Computed values

* In3Se2S2 (R3m, #160), neutral vacancy on the sulfur sublattice (V_S) (site 1 of 2), supercell size: 28 atoms: GGA-PBEsol density of states within about 0.4 eV of the Fermi energy 0.232 states/eV per atom
* Pt14FeTa (P4/mmm, #123), neutral vacancy on the platinum sublattice (V_Pt) (site 3 of 5), supercell size: 32 atoms: GGA-PBEsol density of states within about 0.4 eV of the Fermi energy 1.108 states/eV per atom, spin polarization P close to the Fermi level -3.25 %, maximum spin magnetic moment on a single atom 3.247 μB
* D022 Al3Ti (I4/mmm, #139), magnesium substitutional on titanium (Mg_Ti), Mg doping level: 20%: rev-vdW-DF2 density of states within about 0.4 eV of the Fermi energy 0.403 states/eV per atom
* NbMo3S3Se5 (Cm), Br substituting for Se (site 3 of 5), 1 in 10: HSE06+D3(BJ) density of states within about 0.4 eV of the Fermi energy 0.158 states/eV per atom
* ordered LaCoGe0.5Si0.5 (P4mm, #99), neutral vacancy on the cobalt sublattice (V_Co), supercell size: 24 atoms: GGA-PBEsol density of states within about 0.4 eV of the Fermi energy 0.735 states/eV per atom, spin polarization P close to the Fermi level 6.55 %, total magnetization of the cell 2.064 μB, maximum spin magnetic moment on a single atom 0.567 μB
* Ta4NbVN6 (P-6): optB86b-vdW density of states within about 0.4 eV of the Fermi energy 0.183 states/eV per atom
* Sc7As2Te2 (Imm2, #44), neutral vacancy on the tellurium sublattice (V_Te) (8-fold site), supercell size: 33 atoms: r²SCAN (remark: doubtful: the average over energy may be far from the value at the Fermi level itself, and can even change the other way) density of states within about 0.4 eV of the Fermi energy 0.901 states/eV per atom
* MgLa2Zn3Ga4 (C222), Ge substituting for Ga (site 2 of 3), 1 in 12: r²SCAN+SOC density of states within about 0.4 eV of the Fermi energy 0.304 states/eV per atom
* Cr2Ru (Fd-3m), neutral He interstitial, 24-atom cell: r²SCAN+SOC density of states within about 0.4 eV of the Fermi energy 0.749 states/eV per atom
* CuNi3Co6 (Amm2, #38), neutral vacancy on the cobalt sublattice (V_Co) (next to 7 Co, 1 Cu and 4 Ni), supercell size: 30 atoms: HISS (remark: doubtful: the cells may be in different spin or electronic states, so their differences needn't come from the stated change) density of states within about 0.4 eV of the Fermi energy 0.231 states/eV per atom, spin polarization P close to the Fermi level -12.57 %, total magnetization of the cell 40.54 μB, maximum spin magnetic moment on a single atom 2.272 μB
* Tl2Pd3Se2 (R-3m, #166): r²SCAN+SOC density of states within about 0.4 eV of the Fermi energy 0.506 states/eV per atom
* CaYPt2 (P4/mmm), neutral Y-on-Pt antisite, 32-atom cell: BEEF-vdW density of states within about 0.4 eV of the Fermi energy 0.508 states/eV per atom
* YScPt2 (P21/m), Pd substituting for Pt (10-fold site), 1 in 16: GGA-PBEsol density of states within about 0.4 eV of the Fermi energy 0.537 states/eV per atom
* Sn2Cu4Sr (I4/mcm, #140): HSE density of states within about 0.4 eV of the Fermi energy 0.239 states/eV per atom
* SnAu2Mg (P4/mmm, #123), neutral interstitial boron (B_i), supercell size: 32 atoms: HISS density of states within about 0.4 eV of the Fermi energy 0.259 states/eV per atom
* MoSnSe4 (Cm, #8): r²SCAN+rVV10 density of states within about 0.4 eV of the Fermi energy 0.456 states/eV per atom
* GaAu2Ti (P4/mmm, #123): GGA-PBEsol density of states within about 0.4 eV of the Fermi energy 0.691 states/eV per atom, spin polarization P close to the Fermi level 0.89 %, maximum spin magnetic moment on a single atom 0.602 μB
* CuMoTi (P4/nmm, #129), neutral titanium on the copper site (Ti_Cu), supercell size: 24 atoms: HSE density of states within about 0.4 eV of the Fermi energy 0.565 states/eV per atom
* Sn3Ge5Si4 (Pm, #6): GGA-PBEsol density of states within about 0.4 eV of the Fermi energy 0.090 states/eV per atom, isotropic shear modulus μ (Hill approximation) 40.66 GPa, Hill-averaged Young's modulus 101.0 GPa, Poisson's ratio (Voigt–Reuss–Hill average) 0.242, empirically estimated Vickers hardness 6.140 GPa
* ZrNbCN (P3m1): vdW-DF3-opt2 density of states within about 0.4 eV of the Fermi energy 0.290 states/eV per atom
* IrSr3O6 (C2/m, #12): DFT-LDA density of states within about 0.4 eV of the Fermi energy 0.541 states/eV per atom, spin polarization P close to the Fermi level 7.66 %, maximum spin magnetic moment on a single atom 0.910 μB
* TaRuCo2 (I4/mmm): vdW-DF-cx density of states within about 0.4 eV of the Fermi energy 1.085 states/eV per atom
* NiIrBaAs2 (I-4m2, #119), neutral vacancy on the barium sublattice (V_Ba), supercell size: 25 atoms: r²SCAN density of states within about 0.4 eV of the Fermi energy 0.738 states/eV per atom
* Fe3Sn (Fm-3m), Zn substituting for Fe (next to 4 Fe and 4 Sn), 16.7% Zn: GGA-PBEsol density of states within about 0.4 eV of the Fermi energy 0.881 states/eV per atom, spin polarization P close to the Fermi level -40.60 %, total magnetization of the cell 11.01 μB, maximum spin magnetic moment on a single atom 2.310 μB
* L21 AlFeCo2, vanadium substitutional on aluminum, V doping level: 12.5%: DFT-LDA density of states within about 0.4 eV of the Fermi energy 0.849 states/eV per atom, spin polarization P close to the Fermi level -41.46 %, total magnetization of the cell 39.75 μB, maximum spin magnetic moment on a single atom 2.664 μB
* Ag4LaMg5 (P4/mmm, #123), neutral vacancy on the silver sublattice (V_Ag) (site 2 of 2), supercell size: 40 atoms: GGA-PBEsol density of states within about 0.4 eV of the Fermi energy 0.464 states/eV per atom
* Ge5Si2C9 (Pm, #6), neutral vacancy on the carbon sublattice (V_C) (site 8 of 9), supercell size: 32 atoms: DFT-LDA density of states within about 0.4 eV of the Fermi energy 0.194 states/eV per atom
* Ca3Cu7Zn2 (C2/m): DFT-LDA density of states within about 0.4 eV of the Fermi energy 0.469 states/eV per atom
* Zn2Pt9Hf (P4/mmm, #123), palladium substitutional on platinum (Pd_Pt) (site 3 of 4), site fraction 1/18: r²SCAN density of states within about 0.4 eV of the Fermi energy 0.669 states/eV per atom
* Na2MgIrO4 (P2/m), N substituting for O (6-fold site), 1 in 16: HSE density of states within about 0.4 eV of the Fermi energy 0.004 states/eV per atom, total magnetization of the cell 5 μB, maximum spin magnetic moment on a single atom 0.744 μB
* TaNb7As2P6 (Cm): HSE density of states within about 0.4 eV of the Fermi energy 0.155 states/eV per atom
* cubic Mn7LaO12, neutral vacancy on the oxygen sublattice (V_O), supercell size: 40 atoms: BEEF-vdW density of states within about 0.4 eV of the Fermi energy 0.251 states/eV per atom, spin polarization P close to the Fermi level 45.08 %, total magnetization of the cell 56 μB, maximum spin magnetic moment on a single atom 4.173 μB